DFT results

At the r2SCAN+U level, Fe3P6O20 (space group C2221) shows an electron DOS effective mass of 6.2 m0, a CB effective density of states at 300 K of 3.9e+20 cm⁻³, a separation between the lowest conduction band and the next one of the same spin of 0.00 eV, an energy of the opposite-spin conduction band minimum above the CBM of 2.45 eV, a hole mass of 4.8 m0 and a hole density-of-states effective mass of 4.8 m0. According to r2SCAN meta-GGA, CuWO4 (space group P-1) has an electron DOS effective mass of 8.7 m0, a CB effective density of states at 300 K of 6.4e+20 cm⁻³, a separation between the lowest conduction band and the next one of the same spin of 0.02 eV, a hole mass of 4.9 m0, a hole density-of-states effective mass of 5.9 m0 and an effective density of states at the valence band edge at 300 K of 3.6e+20 cm⁻³. According to r2SCAN meta-GGA, MgZr2O5 (space group Cmcm) has an electron DOS effective mass of 2.2 m0, a CB effective density of states at 300 K of 8.3e+19 cm⁻³, an energy of the next conduction band above the lowest one of 0.00 eV, a hole mass of 1.6 m0, a hole density-of-states effective mass of 5.2 m0 and an effective density of states at the valence band edge at 300 K of 3e+20 cm⁻³. According to r2SCAN meta-GGA, Zn2(SeO3)F2 (space group Pnma) has an electron DOS effective mass of 8.2 m0, a CB effective density of states at 300 K of 5.9e+20 cm⁻³, an energy of the next conduction band above the lowest one of 0.00 eV, a hole mass of 4.6 m0, a hole density-of-states effective mass of 12 m0 and an effective density of states at the valence band edge at 300 K of 1e+21 cm⁻³. According to r2SCAN meta-GGA, La2GeNbN5 (space group Cmc2_1) has an electron DOS effective mass of 0.59 m0, a CB effective density of states at 300 K of 1.1e+19 cm⁻³, an energy of the next conduction band above the lowest one of 0.85 eV, a hole mass of 1.5 m0, a hole density-of-states effective mass of 3.1 m0 and an effective density of states at the valence band edge at 300 K of 1.4e+20 cm⁻³. At the r2SCAN+rVV10 level, BaAsS2 (space group P21/c) shows an electron DOS effective mass of 1.4 m0, a CB effective density of states at 300 K of 4e+19 cm⁻³, an energy of the next conduction band above the lowest one of 0.00 eV, a hole mass of 1.4 m0, a hole density-of-states effective mass of 4.9 m0 and an effective density of states at the valence band edge at 300 K of 2.7e+20 cm⁻³. According to r2SCAN+U, CaTi2O4 (space group Cmcm) has an electron DOS effective mass of 3.5 m0, a CB effective density of states at 300 K of 1.7e+20 cm⁻³, a separation between the lowest conduction band and the next one of the same spin of 0.04 eV, a hole mass of 7.2 m0, a hole density-of-states effective mass of 10 m0 and an effective density of states at the valence band edge at 300 K of 8.2e+20 cm⁻³. According to r2SCAN+rVV10, ReF7 (space group P-1) has an electron DOS effective mass of 11 m0, a CB effective density of states at 300 K of 9.5e+20 cm⁻³, an energy of the next conduction band above the lowest one of 0.01 eV, a hole mass of 29 m0, a hole density-of-states effective mass of 23 m0 and an effective density of states at the valence band edge at 300 K of 2.7e+21 cm⁻³. At the r2SCAN meta-GGA level, ordered Mg0.25Zn0.75WO4 (space group P2) shows an electron DOS effective mass of 1.7 m0, a CB effective density of states at 300 K of 5.7e+19 cm⁻³, an energy of the next conduction band above the lowest one of 0.28 eV, a hole mass of 3.4 m0, a hole density-of-states effective mass of 6.7 m0 and an effective density of states at the valence band edge at 300 K of 4.4e+20 cm⁻³. According to r2SCAN meta-GGA, NaPt(SO4)2 (space group C2/m) has an electron DOS effective mass of 7.4 m0, a CB effective density of states at 300 K of 5.1e+20 cm⁻³, a separation between the lowest conduction band and the next one of the same spin of 0.17 eV, a hole mass of 9.0 m0, a hole density-of-states effective mass of 9.4 m0 and an effective density of states at the valence band edge at 300 K of 7.2e+20 cm⁻³. At the r2SCAN+rVV10 level, RbLiMgBr4 (space group P2_1/m) shows an electron DOS effective mass of 0.36 m0, a CB effective density of states at 300 K of 5.4e+18 cm⁻³, an energy of the next conduction band above the lowest one of 1.24 eV, a hole mass of 1.6 m0, a hole density-of-states effective mass of 3.2 m0 and an effective density of states at the valence band edge at 300 K of 1.5e+20 cm⁻³. At the r2SCAN meta-GGA level, CsNpF5 (space group C2/c) shows an electron DOS effective mass of 36 m0, a CB effective density of states at 300 K of 5.4e+21 cm⁻³, a separation between the lowest conduction band and the next one of the same spin of 0.06 eV, a hole density-of-states effective mass of 34 m0, an effective density of states at the valence band edge at 300 K of 4.9e+21 cm⁻³ and a ΔE to next VB (same spin) of 0.19 eV.